DFT results

Q: What does harmonic transition-state theory on RPBE//rev-vdW-DF2 give for the reaction Si3H8* → SiH3SiH2* + SiH3* on Si-terminated PtSi(011) (axes b < a < c) precovered with 3.8 CH3 per nm² (surface cell area 1.58 nm²) (remark: the reactant is unbound in this method, so this means little)?
A: The log10 of the forward rate constant in s⁻¹ (200 °C) is 2.1, the log10 of the forward rate constant in s⁻¹ (300 °C) is 3.8 and the log10 of the forward rate constant in s⁻¹ (400 °C) is 4.9.

Q: What does transition-state theory with Eckart tunneling on r2SCAN-D4//ωB97X-D3(BJ) give for the gas-phase formation of AlH(NH₂)₂ and CH₄ from AlH(CH₃)(NH₂) and NH₃ by protonolysis (remark: the same calculation in ωB97M-V missed its lab check on rates)?
A: The log10 of the rate constant in cm³ molecule⁻¹ s⁻¹ (100 °C, high-pressure limit) is -15.8, the log10 of the rate constant in cm³ molecule⁻¹ s⁻¹ (200 °C, high-pressure limit) is -15.3, the log10 of the rate constant in cm³ molecule⁻¹ s⁻¹ (300 °C, high-pressure limit) is -14.9 and the log10 of the rate constant in cm³ molecule⁻¹ s⁻¹ (400 °C, high-pressure limit) is -14.5.

Q: What does r2SCAN on r2SCAN+rVV10 geometries give for a surface O atom (bonded to 2 Al, and to N of the adsorbate; accepting an H bond from O; level with the adsorbate-free surface's top heavy atom) beside reacted atomic N (turned into NH (with H from the slab, on O)) on hydroxylated α-Al2O3(0001), with 15.3 bridging OH per nm² (coverage 0.73 per nm²) (remark: other products may be lower)?
A: The Bader charge of O (ground state) is -0.98 e, the Bader charge of O (with the core hole, counting its charge) is -0.58 e, the local spin moment of O (ground state) is 0.18 μB and the local spin moment of O (with the core hole) is 0.06 μB.

Q: What does HSE06 hybrid DFT give for Si-site Mg neighboring Si-site Ge (Mg_{Si}–Ge_{Si}) in β-Si₃N₄ (charge -1, spin 1/2, about Cs symmetry, nucleus: Ge with 4 N at 1.81 to 1.82 Å, part of the defect, 1.82 Å from the atom with the most spin) (remark: the isotropic part lacks core polarization)?
A: The isotropic ⁷³Ge hyperfine coupling a is 15.4 MHz and the axial ⁷³Ge hyperfine coupling b (A∥ = a + 2b) is 0.52 MHz.